cubic Au (space group Fm-3m, no. 225), interstitial gold atom at the 1/2⟨110⟩ edge dislocation, b = 1/2⟨110⟩, line direction ⟨112⟩, slip plane (111), defect spacing of 10.0 Å along the line / DFT-PBEsol (remark: the same calculation in r2SCAN missed its lab check in other metals; may not be converged with the cell's size) / binding energy to the dislocation (positive = attractive) 2.19 eV
bare Al(111), reaction NH3 → NH2* + H* (dissociative adsorption), 1.10 nm² cell / rev-vdW-DF2//r2SCAN+rVV10 (remark: not checked against measurements) / adsorption energy of the reactant before it reacts (negative values mean binding) -0.71 eV / energy change on going from the separated reactants to the product -0.05 eV / energy change from the separated reactants to the product, at the best site located -0.47 eV
α-quartz SiO2 (space group P3221), interstitial B, net spin 0 μB at charge +1 and 1 μB at charge 0, in a metastable form at charge +1 / DD-r2SCAN (remark: one charge is never the lowest (negative U); such values missed their lab check) / FWHM at 0 K of the luminescence from electron capture by a centre of charge +1 0.65 eV / emission linewidth at 0 K for hole capture by the 0 charge state 0.63 eV
gaseous ZrH4, name: zirconium tetrahydride / binary-encounter-Bethe (BEB) theory on G0W0 levels//ωB97X-D3(BJ) (remark: not checked against measurements) / total electron-impact ionization cross section Q_ion(100 eV) 6.66 Å² / total electron-impact ionization cross section Q_ion(200 eV) 5.02 Å² / total electron-impact ionization cross section Q_ion(500 eV) 2.85 Å² / total electron-impact ionization cross section Q_ion(1000 eV) 1.70 Å²
Pd adatom on freestanding monolayer 1T-ZrS2 / r2SCAN+rVV10 (remark: depends on the cell's size; such values missed their lab check) / E(+/2+) - E_VBM -0.29 eV / E_CBM - E(+/2+) 1.82 eV / absolute (+2/+1) transition level (vacuum level = 0) -7.09 eV
an O dangling bond (backed by one Si) with added H near the interface of amorphous SiO2 on monolayer MoS2, 0.8 Å into the amorphous SiO2 from interface 2 / r2SCAN+rVV10 (remark: one site in one model; includes a wider rearrangement of the stack; a lower structure may be missing; the same calculation in HSE06 missed its lab check) / binding energy (positive if bound) relative to interstitial H 5.1 Å into the amorphous SiO2 (Fermi level at the VBM of monolayer MoS2) 2.28 eV
monoclinic ZrO2 (space group P21/c, no. 14), Nb_Zr–O_i, charge 0, spin 1/2, about C1 symmetry, nucleus: Zr with 7 O at 2.06 to 2.30 Å, 3.13 Å from the atom with the most spin / DFT-HSE06 (remark: this charge is never the stable one; the sign means little, as η is near 1) / quadrupolar coupling constant of ⁹¹Zr 22.1 MHz / electric field gradient asymmetry parameter 0.92
In-Ga-Zn oxide (amorphous, 2:3:1 metal atomic ratio), O atom (bonded to 1 In and 2 Ga; 2.74 Å from the defect) at an O vacancy with one H 2.1 Å away (charge -1; as H on metal; the missing O was bonded to 1 In and 2 Ga; the metals nearest to the vacant site are Ga at 1.6 Å, Ga at 1.6 Å, In at 2.3 Å, Ga at 3.5 Å and Ga at 3.8 Å) / HSE06 on r2SCAN geometries (remark: such values missed their lab check; a learned potential made the glass; metals trap two of the electrons, and in HSE06 such forms are almost never as stable as charge +1) / ¹⁷O quadrupole coupling constant (C_Q) 4.49 MHz
hexagonal La2O3 (space group P-3m1), Ti on La's site, charge 0, spin 1/2, about Cs symmetry, nucleus: O with 1 Ti at 1.91 Å and 3 La at 2.50 to 2.58 Å, 1.91 Å from the atom with the most spin, mean of 2 alike / r2SCAN on HSE06 geometries (remark: in a test radical the isotropic part was over 25% off the all-electron value) / ¹⁷O A_iso 4.23 MHz / ¹⁷O anisotropic hfi parameter (A∥ − a)/2 -0.85 MHz
HfZrO4 (space group Pc), Si on Hf's site next to Sr on Hf's site, polar orthorhombic phase, Hf and Zr in alternate (001) planes, charge -2, atom: O with 1 Si at 1.66 Å, 1 Zr at 2.16 Å and 1 Sr at 2.46 Å, 1.7 Å from the defect / r2SCAN ΔSCF (remark: such values missed their lab check) / O 1s XPS chemical shift vs. the equivalent site in the defect-free crystal 0.16 eV / O 1s core-level shift with respect to the site-averaged pristine bulk value -0.06 eV / O 1s initial-state CLS vs. the equivalent site in defect-free bulk -0.22 eV / screening contribution to the O 1s binding-energy shift with respect to the corresponding site in the pristine crystal 0.38 eV
WSi2N4/WSi2N4 bilayer at 0° twist in AbBcBbA BcCaCcB registry, compressive normal stress of 2 GPa across the layers, letters run bottom to top, capital letters denote anions / rev-vdW-DF2 (remark: not checked against measurements) / calculated energy gap 1.83 eV
AlN, Ge_Al–Zn_Al, charge -1, spin 1/2, about C1 symmetry, nucleus: Ge with 4 N at 1.90 to 2.00 Å, part of the defect and with the most spin / PBEsol on HSE06 geometries (remark: this charge is never the stable one; the isotropic part lacks core polarization) / ⁷³Ge isotropic HF parameter a -471 MHz / ⁷³Ge anisotropic hf coupling A_aniso (A∥ = A_iso + 2A_aniso) -5.98 MHz